DFT results

Task: estimate the r2SCAN result for YIn3N4 (Cm).
Answer: phononic thermal conductivity κph parallel to the crystallographic a axis at 300 K from the BTE at the r2SCAN level 43.32 W/m·K, BTE-calculated b-direction phonon thermal conductivity κph at 300 K in r2SCAN 52.46 W/m·K, lattice contribution to the c-axis thermal conductivity at 300 K from Boltzmann transport theory at the r2SCAN level 38.68 W/m·K, Λ at κ_cum/κL = 0.5 (r2SCAN phonon BTE, 300 K) 99.5 nm, isotopically pure average lattice thermal conductivity at 300 K (r2SCAN, BTE) 44.64 W/m·K and Γ_4ph/Γ_total of heat-carrying phonons at 300 K (r2SCAN, BTE) 6.0 %

Q: What does r2SCAN give for Ca2O8Ti3 (C2/m)?
A: The phononic thermal conductivity κph parallel to the crystallographic a axis at 300 K from the BTE at the r2SCAN level is 2.93 W/m·K, the BTE-calculated b-direction phonon thermal conductivity κph at 300 K in r2SCAN is 3.11 W/m·K, the lattice contribution to the c-axis thermal conductivity at 300 K from Boltzmann transport theory at the r2SCAN level is 3.66 W/m·K, the Λ at κ_cum/κL = 0.5 (r2SCAN phonon BTE, 300 K) is 22.4 nm, the isotopically pure average lattice thermal conductivity at 300 K (r2SCAN, BTE) is 3.19 W/m·K and the Γ_4ph/Γ_total of heat-carrying phonons at 300 K (r2SCAN, BTE) is 18.7 %.

Task: estimate the r2SCAN+rVV10 result for BaBi4Mg5 (P-3m1).
Answer: phononic thermal conductivity κph parallel to the crystallographic a axis at 300 K from the BTE at the r2SCAN level 1.15 W/m·K, BTE-calculated b-direction phonon thermal conductivity κph at 300 K in r2SCAN 1.15 W/m·K, lattice contribution to the c-axis thermal conductivity at 300 K from Boltzmann transport theory at the r2SCAN level 1.23 W/m·K, Λ at κ_cum/κL = 0.5 (r2SCAN phonon BTE, 300 K) 8.6 nm, isotopically pure average lattice thermal conductivity at 300 K (r2SCAN, BTE) 1.19 W/m·K and Γ_4ph/Γ_total of heat-carrying phonons at 300 K (r2SCAN, BTE) 14.0 %

Task: estimate the r2SCAN result for wolframite-type O4ScTa.
Answer: phononic thermal conductivity κph parallel to the crystallographic a axis at 300 K from the BTE at the r2SCAN level 9.74 W/m·K, BTE-calculated b-direction phonon thermal conductivity κph at 300 K in r2SCAN 6.75 W/m·K, lattice contribution to the c-axis thermal conductivity at 300 K from Boltzmann transport theory at the r2SCAN level 11.86 W/m·K, Λ at κ_cum/κL = 0.5 (r2SCAN phonon BTE, 300 K) 41.7 nm, isotopically pure average lattice thermal conductivity at 300 K (r2SCAN, BTE) 9.46 W/m·K and Γ_4ph/Γ_total of heat-carrying phonons at 300 K (r2SCAN, BTE) 3.0 %

Task: estimate the r2SCAN+rVV10 result for TlYP2Se6 (P21).
Answer: phononic thermal conductivity κph parallel to the crystallographic a axis at 300 K from the BTE at the r2SCAN level 0.83 W/m·K, BTE-calculated b-direction phonon thermal conductivity κph at 300 K in r2SCAN 0.86 W/m·K, lattice contribution to the c-axis thermal conductivity at 300 K from Boltzmann transport theory at the r2SCAN level 0.48 W/m·K, Λ at κ_cum/κL = 0.5 (r2SCAN phonon BTE, 300 K) 35.9 nm, isotopically pure average lattice thermal conductivity at 300 K (r2SCAN, BTE) 0.73 W/m·K and Γ_4ph/Γ_total of heat-carrying phonons at 300 K (r2SCAN, BTE) 9.6 %

Task: estimate the r2SCAN result for CN2Nd2O2 (P-3m1).
Answer: phononic thermal conductivity κph parallel to the crystallographic a axis at 300 K from the BTE at the r2SCAN level 10.81 W/m·K, BTE-calculated b-direction phonon thermal conductivity κph at 300 K in r2SCAN 10.81 W/m·K, lattice contribution to the c-axis thermal conductivity at 300 K from Boltzmann transport theory at the r2SCAN level 5.22 W/m·K, Λ at κ_cum/κL = 0.5 (r2SCAN phonon BTE, 300 K) 30.5 nm, isotopically pure average lattice thermal conductivity at 300 K (r2SCAN, BTE) 9.09 W/m·K and Γ_4ph/Γ_total of heat-carrying phonons at 300 K (r2SCAN, BTE) 17.0 %

Q: What does r2SCAN give for CuIn3P2Te2 (P-4m2)?
A: The phononic thermal conductivity κph parallel to the crystallographic a axis at 300 K from the BTE at the r2SCAN level is 12.71 W/m·K, the BTE-calculated b-direction phonon thermal conductivity κph at 300 K in r2SCAN is 12.71 W/m·K, the lattice contribution to the c-axis thermal conductivity at 300 K from Boltzmann transport theory at the r2SCAN level is 7.57 W/m·K, the Λ at κ_cum/κL = 0.5 (r2SCAN phonon BTE, 300 K) is 105.6 nm, the isotopically pure average lattice thermal conductivity at 300 K (r2SCAN, BTE) is 11.16 W/m·K and the Γ_4ph/Γ_total of heat-carrying phonons at 300 K (r2SCAN, BTE) is 20.3 %.

Q: What does r2SCAN+rVV10 give for BiS6Sc3 (P2_1/m)?
A: The phononic thermal conductivity κph parallel to the crystallographic a axis at 300 K from the BTE at the r2SCAN level is 1.15 W/m·K, the BTE-calculated b-direction phonon thermal conductivity κph at 300 K in r2SCAN is 2.77 W/m·K, the lattice contribution to the c-axis thermal conductivity at 300 K from Boltzmann transport theory at the r2SCAN level is 1.59 W/m·K, the Λ at κ_cum/κL = 0.5 (r2SCAN phonon BTE, 300 K) is 6.3 nm, the isotopically pure average lattice thermal conductivity at 300 K (r2SCAN, BTE) is 1.84 W/m·K and the Γ_4ph/Γ_total of heat-carrying phonons at 300 K (r2SCAN, BTE) is 8.8 %.

Q: What does r2SCAN give for AgAlCdTe3 (Cm)?
A: The phononic thermal conductivity κph parallel to the crystallographic a axis at 300 K from the BTE at the r2SCAN level is 1.85 W/m·K, the BTE-calculated b-direction phonon thermal conductivity κph at 300 K in r2SCAN is 2.24 W/m·K, the lattice contribution to the c-axis thermal conductivity at 300 K from Boltzmann transport theory at the r2SCAN level is 1.85 W/m·K, the Λ at κ_cum/κL = 0.5 (r2SCAN phonon BTE, 300 K) is 86.3 nm, the isotopically pure average lattice thermal conductivity at 300 K (r2SCAN, BTE) is 1.96 W/m·K and the Γ_4ph/Γ_total of heat-carrying phonons at 300 K (r2SCAN, BTE) is 26.0 %.

Q: What does r2SCAN+rVV10 give for As2Ge3P (C2/m)?
A: The phononic thermal conductivity κph parallel to the crystallographic a axis at 300 K from the BTE at the r2SCAN level is 5.94 W/m·K, the BTE-calculated b-direction phonon thermal conductivity κph at 300 K in r2SCAN is 33.90 W/m·K, the lattice contribution to the c-axis thermal conductivity at 300 K from Boltzmann transport theory at the r2SCAN level is 7.94 W/m·K, the Λ at κ_cum/κL = 0.5 (r2SCAN phonon BTE, 300 K) is 95.5 nm, the Γ_4ph/Γ_total of heat-carrying phonons at 300 K (r2SCAN, BTE) is 6.3 % and the LTC in the direction of easiest heat flow at 300 K from the phonon Boltzmann equation at the r2SCAN level is 33.90 W/m·K.

Q: What does r2SCAN give for Cr3Mg2S8Sc (R-3m) (remark: without scattering by spins)?
A: The phononic thermal conductivity κph parallel to the crystallographic a axis at 300 K from the BTE at the r2SCAN level is 15.15 W/m·K, the BTE-calculated b-direction phonon thermal conductivity κph at 300 K in r2SCAN is 15.15 W/m·K, the lattice contribution to the c-axis thermal conductivity at 300 K from Boltzmann transport theory at the r2SCAN level is 15.39 W/m·K, the isotopically pure average lattice thermal conductivity at 300 K (r2SCAN, BTE) is 15.41 W/m·K and the LTC in the direction of easiest heat flow at 300 K from the phonon Boltzmann equation at the r2SCAN level is 15.39 W/m·K.

Task: estimate the r2SCAN result for SrRuO4 (I41/a) (remark: without scattering by spins).
Answer: phononic thermal conductivity κph parallel to the crystallographic a axis at 300 K from the BTE at the r2SCAN level 1.86 W/m·K, BTE-calculated b-direction phonon thermal conductivity κph at 300 K in r2SCAN 1.86 W/m·K, lattice contribution to the c-axis thermal conductivity at 300 K from Boltzmann transport theory at the r2SCAN level 1.58 W/m·K, isotopically pure average lattice thermal conductivity at 300 K (r2SCAN, BTE) 1.77 W/m·K and LTC in the direction of easiest heat flow at 300 K from the phonon Boltzmann equation at the r2SCAN level 1.86 W/m·K

Q: What does r2SCAN give for chalcopyrite BeSiAs2 (I-42d)?
A: The phononic thermal conductivity κph parallel to the crystallographic a axis at 300 K from the BTE at the r2SCAN level is 122.68 W/m·K, the BTE-calculated b-direction phonon thermal conductivity κph at 300 K in r2SCAN is 122.68 W/m·K, the lattice contribution to the c-axis thermal conductivity at 300 K from Boltzmann transport theory at the r2SCAN level is 124.49 W/m·K, the Λ at κ_cum/κL = 0.5 (r2SCAN phonon BTE, 300 K) is 382.0 nm, the isotopically pure average lattice thermal conductivity at 300 K (r2SCAN, BTE) is 124.46 W/m·K and the Γ_4ph/Γ_total of heat-carrying phonons at 300 K (r2SCAN, BTE) is 14.1 %.

Task: estimate the r2SCAN result for CuGaO3SSr2 (P4/nmm).
Answer: phononic thermal conductivity κph parallel to the crystallographic a axis at 300 K from the BTE at the r2SCAN level 3.52 W/m·K, BTE-calculated b-direction phonon thermal conductivity κph at 300 K in r2SCAN 3.52 W/m·K, lattice contribution to the c-axis thermal conductivity at 300 K from Boltzmann transport theory at the r2SCAN level 1.43 W/m·K, Λ at κ_cum/κL = 0.5 (r2SCAN phonon BTE, 300 K) 6.6 nm, isotopically pure average lattice thermal conductivity at 300 K (r2SCAN, BTE) 2.83 W/m·K and Γ_4ph/Γ_total of heat-carrying phonons at 300 K (r2SCAN, BTE) 16.6 %

Q: What does r2SCAN give for As4Fe (C222_1)?
A: The phononic thermal conductivity κph parallel to the crystallographic a axis at 300 K from the BTE at the r2SCAN level is 12.85 W/m·K, the BTE-calculated b-direction phonon thermal conductivity κph at 300 K in r2SCAN is 10.05 W/m·K, the lattice contribution to the c-axis thermal conductivity at 300 K from Boltzmann transport theory at the r2SCAN level is 10.37 W/m·K, the Λ at κ_cum/κL = 0.5 (r2SCAN phonon BTE, 300 K) is 60.9 nm, the isotopically pure average lattice thermal conductivity at 300 K (r2SCAN, BTE) is 11.10 W/m·K and the Γ_4ph/Γ_total of heat-carrying phonons at 300 K (r2SCAN, BTE) is 3.3 %.

Task: estimate the r2SCAN result for AgAuO2 (P21/c).
Answer: phononic thermal conductivity κph parallel to the crystallographic a axis at 300 K from the BTE at the r2SCAN level 5.78 W/m·K, BTE-calculated b-direction phonon thermal conductivity κph at 300 K in r2SCAN 5.65 W/m·K, lattice contribution to the c-axis thermal conductivity at 300 K from Boltzmann transport theory at the r2SCAN level 8.99 W/m·K, Λ at κ_cum/κL = 0.5 (r2SCAN phonon BTE, 300 K) 13.4 nm, isotopically pure average lattice thermal conductivity at 300 K (r2SCAN, BTE) 6.78 W/m·K and Γ_4ph/Γ_total of heat-carrying phonons at 300 K (r2SCAN, BTE) 19.3 %

Q: What does r2SCAN give for Mg8N6Zn (P6_3/mcm)?
A: The phononic thermal conductivity κph parallel to the crystallographic a axis at 300 K from the BTE at the r2SCAN level is 6.09 W/m·K, the BTE-calculated b-direction phonon thermal conductivity κph at 300 K in r2SCAN is 6.09 W/m·K, the lattice contribution to the c-axis thermal conductivity at 300 K from Boltzmann transport theory at the r2SCAN level is 8.66 W/m·K, the Λ at κ_cum/κL = 0.5 (r2SCAN phonon BTE, 300 K) is 44.8 nm, the isotopically pure average lattice thermal conductivity at 300 K (r2SCAN, BTE) is 7.13 W/m·K and the Γ_4ph/Γ_total of heat-carrying phonons at 300 K (r2SCAN, BTE) is 4.1 %.

Q: What does r2SCAN give for Sr3AsP (P21/c)?
A: The phononic thermal conductivity κph parallel to the crystallographic a axis at 300 K from the BTE at the r2SCAN level is 1.54 W/m·K, the BTE-calculated b-direction phonon thermal conductivity κph at 300 K in r2SCAN is 1.15 W/m·K, the lattice contribution to the c-axis thermal conductivity at 300 K from Boltzmann transport theory at the r2SCAN level is 1.49 W/m·K, the Λ at κ_cum/κL = 0.5 (r2SCAN phonon BTE, 300 K) is 23.0 nm, the isotopically pure average lattice thermal conductivity at 300 K (r2SCAN, BTE) is 1.39 W/m·K and the Γ_4ph/Γ_total of heat-carrying phonons at 300 K (r2SCAN, BTE) is 7.3 %.

Q: What does r2SCAN give for Pb3TiO5 (P21)?
A: The phononic thermal conductivity κph parallel to the crystallographic a axis at 300 K from the BTE at the r2SCAN level is 1.13 W/m·K, the BTE-calculated b-direction phonon thermal conductivity κph at 300 K in r2SCAN is 0.88 W/m·K, the lattice contribution to the c-axis thermal conductivity at 300 K from Boltzmann transport theory at the r2SCAN level is 1.19 W/m·K, the Λ at κ_cum/κL = 0.5 (r2SCAN phonon BTE, 300 K) is 17.9 nm, the isotopically pure average lattice thermal conductivity at 300 K (r2SCAN, BTE) is 1.07 W/m·K and the Γ_4ph/Γ_total of heat-carrying phonons at 300 K (r2SCAN, BTE) is 15.2 %.

Q: What does r2SCAN+rVV10 give for ordered Mg0.5Cd0.5GeP2 (I-4)?
A: The phononic thermal conductivity κph parallel to the crystallographic a axis at 300 K from the BTE at the r2SCAN level is 13.88 W/m·K, the BTE-calculated b-direction phonon thermal conductivity κph at 300 K in r2SCAN is 13.88 W/m·K, the lattice contribution to the c-axis thermal conductivity at 300 K from Boltzmann transport theory at the r2SCAN level is 12.81 W/m·K, the Λ at κ_cum/κL = 0.5 (r2SCAN phonon BTE, 300 K) is 286.7 nm, the isotopically pure average lattice thermal conductivity at 300 K (r2SCAN, BTE) is 14.18 W/m·K and the Γ_4ph/Γ_total of heat-carrying phonons at 300 K (r2SCAN, BTE) is 9.0 %.

Q: What does r2SCAN give for La3Sc2Ga3O12 (Ia-3d)?
A: The phononic thermal conductivity κph parallel to the crystallographic a axis at 300 K from the BTE at the r2SCAN level is 6.62 W/m·K, the BTE-calculated b-direction phonon thermal conductivity κph at 300 K in r2SCAN is 6.62 W/m·K, the lattice contribution to the c-axis thermal conductivity at 300 K from Boltzmann transport theory at the r2SCAN level is 6.62 W/m·K, the Λ at κ_cum/κL = 0.5 (r2SCAN phonon BTE, 300 K) is 119.3 nm, the isotopically pure average lattice thermal conductivity at 300 K (r2SCAN, BTE) is 7.13 W/m·K and the Γ_4ph/Γ_total of heat-carrying phonons at 300 K (r2SCAN, BTE) is 3.2 %.

Task: estimate the r2SCAN result for HfO4V (C2/m) (remark: without scattering by spins).
Answer: phononic thermal conductivity κph parallel to the crystallographic a axis at 300 K from the BTE at the r2SCAN level 6.52 W/m·K, BTE-calculated b-direction phonon thermal conductivity κph at 300 K in r2SCAN 8.50 W/m·K, lattice contribution to the c-axis thermal conductivity at 300 K from Boltzmann transport theory at the r2SCAN level 5.12 W/m·K, isotopically pure average lattice thermal conductivity at 300 K (r2SCAN, BTE) 6.65 W/m·K and LTC in the direction of easiest heat flow at 300 K from the phonon Boltzmann equation at the r2SCAN level 8.50 W/m·K

Task: estimate the r2SCAN result for Ba2H6Mg (P-3m1).
Answer: phononic thermal conductivity κph parallel to the crystallographic a axis at 300 K from the BTE at the r2SCAN level 4.96 W/m·K, BTE-calculated b-direction phonon thermal conductivity κph at 300 K in r2SCAN 4.96 W/m·K, lattice contribution to the c-axis thermal conductivity at 300 K from Boltzmann transport theory at the r2SCAN level 6.24 W/m·K, Λ at κ_cum/κL = 0.5 (r2SCAN phonon BTE, 300 K) 49.0 nm, isotopically pure average lattice thermal conductivity at 300 K (r2SCAN, BTE) 5.46 W/m·K and Γ_4ph/Γ_total of heat-carrying phonons at 300 K (r2SCAN, BTE) 4.8 %

Q: What does r2SCAN give for BeTe2Zn (P-4m2)?
A: The phononic thermal conductivity κph parallel to the crystallographic a axis at 300 K from the BTE at the r2SCAN level is 21.27 W/m·K, the BTE-calculated b-direction phonon thermal conductivity κph at 300 K in r2SCAN is 21.27 W/m·K, the lattice contribution to the c-axis thermal conductivity at 300 K from Boltzmann transport theory at the r2SCAN level is 17.66 W/m·K, the Λ at κ_cum/κL = 0.5 (r2SCAN phonon BTE, 300 K) is 109.0 nm, the isotopically pure average lattice thermal conductivity at 300 K (r2SCAN, BTE) is 22.00 W/m·K and the Γ_4ph/Γ_total of heat-carrying phonons at 300 K (r2SCAN, BTE) is 11.1 %.